Simulation summary

1. Sn₃ZrO (space group Pm3̄m): DFT (r2SCAN) compression modulus 94 GPa
2. In₄AlP₄Sb (space group R3m), under uniaxial strain of +0.5% in the [0001] direction: MACE-MPA-0 (machine-learned potential) elastic strain energy 0.186 meV atom⁻¹, uniaxial stress σ (positive in tension) 0.441 GPa
3. Rh2CuAl3 (space group P4/mmm): hybrid DFT (HSE06) (remark: doubtful: it includes the strain energy of another functional's geometry) formation energy per atom -0.99 eV atom⁻¹
4. Ti₂SiPTe₂ (space group P4̄m2): rVV10 compression modulus 52 GPa
5. FeNi3S4 (space group P-43m), +3% biaxial strain in the (001) plane: DFT (PBEsol) V/N 16.7 Å³/atom
6. NiWSb2 (space group P63/mmc): HSE12s calculated band gap 0.00 eV
7. Mn₄FeRu₃Ni₄Ga₄ (space group P4̄3m), under uniaxial strain of +0.75% in the [111] direction: DFT (r2SCAN) a 5.854 Å, theoretical density 9.041 g/cm3, avg. NN distance rNN 2.507 Å, shortest bond length from Ni to its first coordination sphere 2.510 Å, longest Ni bond length in the first coordination shell 2.928 Å, strain averaged over the two transverse directions -0.167 %
8. C₄H₆Cl₁₀Sn₄ (space group P1̄): r2SCAN+D3(BJ) calculated minimum direct energy gap 3.227 eV
9. BaSrSn2Se4 (space group P2/m): DFT (PBEsol) Debye temperature (elastic) 230.7 K
10. Pb2HfNbO6 (space group Fm-3m): SevenNet-0 (machine-learned potential) energy difference ΔE with respect to the P4/mmm phase 7.99 meV atom⁻¹
11. CsRbNiH₄ (space group I4̄m2): DFT (PBEsol) (remark: doubtful) mh* (harmonic average over directions) 8.106 m₀
12. SrLaFe₂O₅ (space group P4/mmm): PBEsol+SOC magnetic moment 0.83 Bohr magnetons per atom